First-principles data

At the transition-state theory on optB88-vdW//r2SCAN+rVV10 level, the reaction O-H* + Ru(tmm)(CO)3 → O-Ru(CO)3(tmm·H)* (Ru(tmm)(CO)3 = tricarbonyl(trimethylenemethane)ruthenium) at a full inhibitor layer of (dimethylamino)trimethylsilane (bound by SiMe3(NMe2) + H* → SiC3H9* + C2H7N; 2.0 per nm²), less one molecule per cell, on (0001) surface of β-Si3N4 with 6.0 OH and 6.0 NH groups per square nanometre (surface cell area 1.50 nm², p = 10 Pa) (remark: not checked against measurements; the slab has a lower form; with estimated vibrations) shows an activation energy for reaction out of the adsorbed state from the Arrhenius equation at 250 °C of 1.25 eV, a log10[k(250 °C)/s⁻¹] for the adsorbed precursor state reacting of 0.4, a log10 of the back-reaction rate constant in s⁻¹ at 250 °C of 1.4 and a log10 of the gross forward rate per site in s⁻¹ at 250 °C, not corrected for the reverse reaction of -5.9.
According to transition-state theory on optB88-vdW//r2SCAN+rVV10, the reaction HexSH → C6H13S* + H* (by S-H scission; HexSH = hexanethiol) on pristine Cu(111) (surface cell area 0.88 nm², p = 10 Pa) (remark: r2SCAN+rVV10 missed its lab check on sticking probabilities; crowded by its periodic images) has an activation energy for reaction out of the adsorbed state from the Arrhenius equation at 250 °C of 0.43 eV and a log10[k(250 °C)/s⁻¹] for the adsorbed precursor state reacting of 9.2.
At the transition-state theory on rev-vdW-DF2//r2SCAN+rVV10 level, the reaction Si(nPr)(OMe)3 → Si(nPr)(OMe)2* + OMe* (Si(nPr)(OMe)3 = trimethoxy(propyl)silane) on clean (100) surface of TiN (surface cell area 1.16 nm², p = 10 Pa) (remark: this method missed its lab check on sticking probabilities; crowded by its periodic images) shows an activation energy for reaction out of the adsorbed state from the Arrhenius equation at 250 °C of 0.86 eV, a log10[k(250 °C)/s⁻¹] for the adsorbed precursor state reacting of 5.5, a log10 of the back-reaction rate constant in s⁻¹ at 250 °C of 6.4 and a log10 of the gross forward rate per site in s⁻¹ at 250 °C, not corrected for the reverse reaction of 4.2.
According to transition-state theory on optB88-vdW//r2SCAN+rVV10, the reaction Al(iBu)3 → C12H26Al* + H* (by C-H scission; Al(iBu)3 = triisobutylaluminium) on pristine Mo(110) (surface cell area 1.54 nm², p = 10 Pa) (remark: r2SCAN+rVV10 missed its lab check on sticking probabilities; a lower path may exist; with estimated vibrations) has an activation energy for reaction out of the adsorbed state from the Arrhenius equation at 250 °C of 0.46 eV, a log10[k(250 °C)/s⁻¹] for the adsorbed precursor state reacting of 8.8, a log10 of the back-reaction rate constant in s⁻¹ at 250 °C of 4.7 and a log10 of the fraction of impinging molecules that react at 250 °C of 0.0.
According to transition-state theory on optB88-vdW//r2SCAN+rVV10, the reaction [C6H14Si]H* + RuO4 → [C6H14Si]ORuO2(OH)* at a full inhibitor layer of butyl(dimethylamino)dimethylsilane (bound by SiMe2(nBu)(NMe2) + H* → SiC6H15* + C2H7N; 0.7 per nm²) on methyl-functionalized amorphous SiO2 (model of SiOCH) with 2.8 Si-CH3/nm² and 1.4 OH/nm² (surface cell area 1.45 nm², p = 10 Pa) (remark: not checked against measurements; one patch of a glass that a learned potential made; the slab may have a lower form; with estimated vibrations) has an activation energy for reaction out of the adsorbed state from the Arrhenius equation at 250 °C of 0.96 eV, a log10[k(250 °C)/s⁻¹] for the adsorbed precursor state reacting of 3.4, a log10 of the back-reaction rate constant in s⁻¹ at 250 °C of -0.4 and a log10 of the fraction of impinging molecules that react at 250 °C of -7.9.
According to transition-state theory on optB88-vdW//r2SCAN+rVV10, the reaction [C4H11O3P]* + Ru(tmm)(CO)3 → [C4H11O3P]Ru(tmm)(CO)2* + CO (Ru(tmm)(CO)3 = tricarbonyl(trimethylenemethane)ruthenium) at a full inhibitor layer of butylphosphonic acid (bound by BuPO3H2 + OH* → PC4H10O3* + H2O; 3.4 per nm²) on a-TiO2 with an OH site density of 4.1 sites/nm² (surface cell area 1.46 nm², p = 10 Pa) (remark: not checked against measurements; an unconfirmed saddle; one patch of a glass that a learned potential made; with estimated vibrations) has an activation energy for reaction out of the adsorbed state from the Arrhenius equation at 250 °C of 1.63 eV, a log10[k(250 °C)/s⁻¹] for the adsorbed precursor state reacting of -3.0, a log10 of the back-reaction rate constant in s⁻¹ at 250 °C of 9.8 and a log10 of the fraction of impinging molecules that react at 250 °C of -12.5.
According to transition-state theory on ωB97M-V//r2SCAN+rVV10, the reaction O-H* + HfCp2Me2 → O-Hf(C5H5)2Me* + CH4 (HfCp2Me2 = bis(cyclopentadienyl)dimethylhafnium) on a-Al2O3 with an OH site density of 7.2 sites/nm² (surface cell area 1.11 nm², p = 10 Pa) (remark: r2SCAN+rVV10 missed its lab check on sticking probabilities; includes a surface proton's move; one patch of a glass that a learned potential made; the slab has a lower form) has an activation energy for reaction out of the adsorbed state from the Arrhenius equation at 250 °C of 0.32 eV and a log10[k(250 °C)/s⁻¹] for the adsorbed precursor state reacting of 10.0.
At the transition-state theory on r2SCAN+rVV10 level, the reaction Ru(EtCp)2 → C14H17Ru* + H* (by C-H scission; Ru(EtCp)2 = bis(ethylcyclopentadienyl)ruthenium) at a full inhibitor layer of pyridine (bound by pyridine → C5H4N* + ½ H2; 4.7 per nm²) on bare W(110) (1.48 nm² cell, gas at 10 Pa) (remark: not checked against measurements; the inhibitors move aside, over an unknown barrier; with estimated vibrations) shows an activation energy for reaction out of the adsorbed state from the Arrhenius equation at 250 °C of 1.87 eV, a lg(A/s⁻¹) for the forward reaction of the adsorbed reactant, T = 250 °C of 12.6, a log10[k(250 °C)/s⁻¹] for the adsorbed precursor state reacting of -5.4, a log10 of the back-reaction rate constant in s⁻¹ at 250 °C of 5.5 and a log10 of the fraction of impinging molecules that react at 250 °C of -17.3.
According to transition-state theory on HSE06-D3(BJ)//r2SCAN+rVV10, the reaction O-H* + HfCl4 → O-HfCl3* + HCl at a full inhibitor layer of acetylacetone (enol) (bound by Hacac + OH* → C5H7O2* + H2O; 3.0 per nm²) on hydroxylated monoclinic ZrO2(-111), with 4.5 bridging OH per nm² (1.33 nm² cell, gas at 10 Pa) (remark: not checked against measurements; from a constrained structure, not a true saddle; with estimated vibrations) has an activation energy for reaction out of the adsorbed state from the Arrhenius equation at 250 °C of 0.37 eV, a log10[k(250 °C)/s⁻¹] for the adsorbed precursor state reacting of 8.8 and a log10 of the fraction of impinging molecules that react at 250 °C of -4.1.
At the transition-state theory on optB88-vdW//r2SCAN+rVV10 level, the reaction HfCl4 → HfCl3* + Cl* at a full inhibitor layer of (dimethylamino)trimethylsilane (bound by SiMe3(NMe2) → SiC5H14N* + ½ H2; 1.9 per nm²) on pristine Ru(0001) (surface cell area 1.57 nm², p = 10 Pa) (remark: not checked against measurements; from a constrained structure, not a true saddle; the inhibitors move aside, over an unknown barrier; the top may be a constrained point on the way into the layer; with estimated vibrations) shows an activation energy for reaction out of the adsorbed state from the Arrhenius equation at 250 °C of 0.88 eV, a log10[k(250 °C)/s⁻¹] for the adsorbed precursor state reacting of 4.5, a log10 of the back-reaction rate constant in s⁻¹ at 250 °C of -4.6 and a log10 of the fraction of impinging molecules that react at 250 °C of -8.2.
According to transition-state theory on rev-vdW-DF2//r2SCAN+rVV10, the reaction OH* + EtOH → OEt* + H2O (EtOH = ethanol) on a-HfO2 with an OH site density of 6.7 sites/nm² (surface cell area 1.19 nm², p = 10 Pa) (remark: this method missed its lab check on sticking probabilities; one patch of a glass that a learned potential made) has an activation energy for reaction out of the adsorbed state from the Arrhenius equation at 250 °C of 0.42 eV, a log10[k(250 °C)/s⁻¹] for the adsorbed precursor state reacting of 9.0, a log10 of the back-reaction rate constant in s⁻¹ at 250 °C of 10.2 and a log10 of the fraction of impinging molecules that react at 250 °C of -0.5.
According to transition-state theory on optB88-vdW//r2SCAN+rVV10, the reaction HfCl4 → HfCl3* + Cl* at a full inhibitor layer of (dimethylamino)trimethylsilane (bound by SiMe3(NMe2) → SiC5H14N* + ½ H2; 1.8 per nm²), less one molecule per cell, on bare Pt(111) (1.67 nm² cell, gas at 10 Pa) (remark: not checked against measurements; an unconfirmed saddle; with estimated vibrations) has an activation energy for reaction out of the adsorbed state from the Arrhenius equation at 250 °C of 0.42 eV, a log10[k(250 °C)/s⁻¹] for the adsorbed precursor state reacting of 9.0, a log10 of the back-reaction rate constant in s⁻¹ at 250 °C of 10.4 and a log10 of the gross forward rate per site in s⁻¹ at 250 °C, not corrected for the reverse reaction of 4.1.
At the transition-state theory on HSE06-D3(BJ)//r2SCAN+rVV10 level, the reaction O-H* + hexyne → O-(hexyne·H)* (hexyne = 3-hexyne) on OH-covered wurtzite CoO(0001) (5.7 bridging OH/nm²) as a model for the native oxide on Co (surface cell area 1.40 nm², p = 10 Pa) (remark: r2SCAN+rVV10 missed its lab check on sticking probabilities; a lower path may exist) shows an activation energy for reaction out of the adsorbed state from the Arrhenius equation at 250 °C of 2.25 eV, a log10[k(250 °C)/s⁻¹] for the adsorbed precursor state reacting of -10.6, a log10 of the back-reaction rate constant in s⁻¹ at 250 °C of -18.9 and a log10 of the fraction of impinging molecules that react at 250 °C of -21.5.